Computed values

r2SCAN predicts that slip by 1/6[11-2] on the (111) plane in cubic GaSb (gallium(III) antimonide) in F-43m, #216 (glide-set plane, p-type with a carrier density of 10×10²⁰ cm^-3) (remark: not checked against measurements) has a unstable stacking fault energy (relaxed only along the normal) of 882 mJ/m², a fraction of the slip at the energy's maximum (relaxed only along the normal) of 0.5, a greatest restoring stress (relaxed only along the normal) of 11.60 GPa and a fault energy after the whole slip (relaxed only along the normal) of 43.4 mJ/m².
optB88-vdW//rev-vdW-DF2 predicts that CH3Br on Si-terminated Mo3Si(110) (remark: the same calculation in rev-vdW-DF2 missed its lab check) has an adsorption energy (negative if bound) of -0.62 eV and a formation energy (against CH4(g), HBr(g) and H2(g)) of 0.11 eV.
r2SCAN+rVV10 predicts that the reaction [S]* + AlMe3 → Me* + [S]AlMe2* (AlMe3 = trimethylaluminium) at a full inhibitor layer of butanethiol (bound by BuSH → C4H9* + S* + ½ H2; 2.7 per nm²) on clean W(110) (lateral cell area: 1.48 nm²) has a reacting Al-S distance at the transition state of 2.40 Å, a reacting Al-C distance at the transition state of 2.26 Å and a reacting C-W distance at the transition state of 2.55 Å.
r2SCAN+rVV10 gives the 180° ferroelectric domain wall parallel to (010) in the polar orthorhombic (Pca2_1) phase of Hf0.821Ti0.179O2 (tetragonal distortion pattern reversed across the wall, polar layers aligned, Pbca-like at the wall, single random configuration of 168 sites) a lattice constant a (of a single domain) of 5.216 Å, a lattice constant b (of a single domain) of 4.962 Å and a lattice constant c (of a single domain) of 5.004 Å.
ωB97M-V/SMD//B3LYP-D4 gives aqueous-phase Si–N bond cleavage by H2O, aided by F⁻, in the SiN_x model cluster Si(OH)3-NHSiH3 (microsolvated by 3 additional H2O, c(etchant) = 1 mol/L, direct path without an adduct) (remark: this method missed its lab check) a Gibbs energy of the reactant complex relative to the separated reactants (25 °C) of 11.9 kJ/mol, a Gibbs energy of the transition state relative to the separated reactants (Si-O forms, Si-N breaks and H transfer, 25 °C) of 75.1 kJ/mol and a Gibbs energy of the product complex relative to the separated reactants (25 °C) of -14.4 kJ/mol.
CCSD(T)//ωB97X-D3(BJ) predicts that the gas-phase dissociative ionization e⁻ + SiCl2(OMe2) → SiCl2 + Me2O⁺ + 2 e⁻ (remark: not checked against measurements) has a thermochemical threshold energy at 0 K of 10.58 eV.
r2SCAN+rVV10//rev-vdW-DF2 predicts that SiICH2CHCH2(ads) → SiCH2CHCH2(ads) + I(ads) on NiSi(111) with mixed Ni/Si termination (remark: not checked against measurements; the surface itself rearranges; a pose that displaces a surface atom is lower) has a reaction energy (each species adsorbed separately) of -0.39 eV.
optB88-vdW//rev-vdW-DF2 predicts that *SiICH3 → *SiCH3 + *I on t-WSi2(112) (tetragonal phase, Si-terminated) (remark: not checked against measurements) has a reaction energy (each species adsorbed separately) of -0.28 eV.
PBEsol predicts that polar orthorhombic HfO2 (space group Pca2_1) with 6.25% of the cations replaced by Sc and 3.12% of the anions replaced by F (no applied stress, one quasirandom Hf30Sc2O62F2 supercell, single-domain homogeneous reversal by way of the T phase (P4_2/nmc)) (remark: not checked against measurements) has a switching barrier of 81.8 meV per formula unit, an energy of the reversed state relative to the start, with the dopants left in place of 6.4 meV per formula unit and a spontaneous polarization (half the charge switched along c) of 51.7 μC/cm².
rev-vdW-DF2//r2SCAN+rVV10 predicts that the reaction O-H* + Hf(MeCp)2Me(OMe) → O-Hf(MeCp)2Me* + MeOH (Hf(MeCp)2Me(OMe) = methoxo(methyl)bis(methylcyclopentadienyl)hafnium) at a full inhibitor layer of butylphosphonic acid (bound by BuPO3H2 + OH* → PC4H10O3* + H2O; 3.4 per nm²), less one molecule per cell, on OH-terminated amorphous SiO2 (4.1 OH nm⁻²) (lateral cell area: 1.45 nm²) (remark: not checked against measurements; a spectator ligand has slipped on or left its metal; from a constrained structure, not a true saddle; one patch of a glass that a learned potential made; the slab has a lower form) has a transition-state energy (relative to the separated reactants) of 0.77 eV, an activation barrier (from the adsorbed state) of 1.61 eV and a shift of the transition-state energy by the inhibitor (inhibited less uninhibited surface, each at its best site) of 1.50 eV.
HSE06 predicts that the Fe_Zr defect in baddeleyite (zirconium(IV) oxide) (charge +1, spin 5/2, about C1 symmetry, nucleus: O with 1 Fe at 2.22 Å and 2 Zr at 2.25 to 2.28 Å, 2.22 Å from the atom with the most spin) has a principal ¹⁷O hyperfine value (smallest in size) of 1.95 MHz, a principal ¹⁷O hyperfine value (middle in size) of 10.3 MHz, a principal ¹⁷O hyperfine value (largest in size) of -67.3 MHz and a core-polarization part of the isotropic ¹⁷O hyperfine coupling of 23.9 MHz.
DD-PBE0 on HSE06 geometries predicts that B on Si's site next to interstitial Fe in diamond cubic Si in Fd-3m (charge 0, spin 3/2, about C3v symmetry, nucleus: Si with 4 Si at 2.35 to 2.36 Å, 4.54 Å from the atom with the most spin, mean of 3 alike) (remark: the isotropic part lacks core polarization) has an isotropic ²⁹Si hyperfine coupling a of -2.79 MHz and an axial ²⁹Si hyperfine coupling b (A∥ = a + 2b) of -0.36 MHz.
HSE06+D3(BJ)//r2SCAN+rVV10 predicts that the Mo_6 cluster on a 1T-SnS2 monolayer (unreacted with the surface) (remark: the same calculation in r2SCAN+rVV10 missed its lab check; rests on an intact structure that is metastable against reacting with the surface; the program warned about an electronic state; the flat form isn't level) has an energy of the heaped or upright form less the flat-lying form of -1.77 eV.
r2SCAN+rVV10 gives one NH3 molecule on free-standing graphene with a six-atom hole (one ring) (dissociated and chemisorbed) (remark: one such state, which may not be the lowest) a distance of its centre of mass from the sheet's mid-plane of 0.00 Å, a lateral distance of its centre of mass from the defect's centre of 1.43 Å, a Bader charge of the molecule's atoms together of -0.64 e, a shortest distance from the molecule's N to the sheet's C of 1.45 Å, a shortest distance from the molecule's H to the sheet's C of 1.08 Å and a longest N-H distance between the molecule's formerly bonded atoms of 2.559 Å.
r2SCAN gives the Co_Ga defect in ZB gallium monoarsenide a distance from the Co atom to its nearest neighbour, As (charge 0) of 2.35 Å, a displacement of the Co atom from the lattice site (charge 0) of 0.05 Å, a distance from the Co atom to its nearest neighbour, As (charge -1) of 2.37 Å and a displacement of the Co atom from the lattice site (charge -1) of 0.05 Å.
r2SCAN with HSE06 band edges gives C on Ti's site in tetragonal PbTiO3 in P4mm (remark: a charge may not be stable) a highest stable charge of 2 e and a lowest stable charge of 0.00 e.
rev-vdW-DF2//r2SCAN+rVV10 gives the reaction Cu* + CH3OH(g) → Cu vacancy holding 1 H + Cu(OCH3)(g) at a top Cu atom (originally bonded to 1 O) on clean Cu2O(111) (lateral cell area of 1.24 nm²) (remark: r2SCAN+rVV10 missed its lab check on which materials etch; its electronic state is in doubt) an overall reaction energy per atom removed of 2.54 eV.
HSE06+D3(BJ)//r2SCAN+rVV10 gives a 6-atom Rh cluster on bare β-Si3N4(0001) (most stable structure located, not reacted with the substrate) (remark: the same calculation in r2SCAN+rVV10 missed its lab check; a larger cell may hold a lower, longer shape; rests on an intact structure that is metastable against reacting with the surface; the surface is metastable, as it has a lower form) a binding energy per atom against isolated adatoms (positive if bound) of 0.08 eV, a binding energy per atom against free atoms (positive if bound) of 4.70 eV and an energy to split into adsorbed clusters of 4 and 2 atoms of -0.09 eV.
r2SCAN + T-matrix and Boltzmann transport gives the Cu_C defect in 4H-carborundum in P63mc, #186 (polytype 4H, quasicubic carbon site, charge-neutral with 3 unpaired electrons, 1×10^20 defects per cm³, RTA solution at 300 K) (remark: this method missed its lab check; leaves out scattering by the defect's spin or reorientation) a phonon frequency (below which 50% of the heat is carried) of 2.6 THz and a phonon mean free path (below which 50% of the heat is carried) of 1600 nm.
ωB97M-V//r2SCAN+rVV10 gives NF2 adsorbed on hydroxylated α-Al2O3(0001), with 15.3 bridging OH per nm² (coverage 0.73 per nm², intact) (remark: not checked against measurements) an adsorption energy (negative if bound) of -0.22 eV.
RPBE//r2SCAN+rVV10 gives the reaction Sn* + 4 F* + 2 pyridine(g) → Sn vacancy + SnF4(py)2(g) (py = pyridine) at a top Sn atom (originally bonded to 6 F) on SnF4(001) slab (lateral cell area of 1.65 nm²) (remark: not checked against measurements) an overall reaction energy per atom removed of -0.12 eV.
rev-vdW-DF2 gives splitting of chemisorbed CH3CH2CH2 into adsorbed CH3CHCH2 and a hydrogen adatom on Si-terminated TaSi2(10-12) a C-H distance in the transition state (breaking bond) of 1.68 Å, a magnitude of the transition state's imaginary frequency (rigid slab) of 942 cm-1, a net Bader charge on the adsorbate in the transition state of -1.03 e and a zero-point correction to the forward barrier of -0.16 eV.
LAK on r2SCAN geometries predicts that an O atom (bonded to 2 Ga and 1 Zn; 2.81 Å from the defect) at interstitial H (charge +1; as a hydroxyl; nearest metals In at 2.6 Å, Zn at 2.6 Å, Ga at 2.7 Å, In at 2.8 Å and Zn at 2.8 Å) in amorphous InGaZnO4 of low density (5.24 g/cm³) (remark: such values missed their lab check; a learned potential made the glass; the sign means little, as η is near 1) has a quadrupole coupling C_Q of ¹⁷O of -3.54 MHz.
LAK gives interstitial O in a stack of orthorhombic Hf0.5Zr0.5O2 between TiN(111) electrodes with 5.6 more O per nm² (7.5 Å from the electrode's outer plane at interface 1, in the orthorhombic Hf0.5Zr0.5O2, 6.3×10¹³ per cm²) (remark: one site in one model; the oxide holds a little charge at the Fermi level) a charge state at the electrode's Fermi level of -2 e.